First-principles data

Ga4TeS3Se2 in Cm, No. 8 by revTPSS (remark: doubtful: it includes the strain energy of another functional's geometry) => formation enthalpy -0.58 eV per atom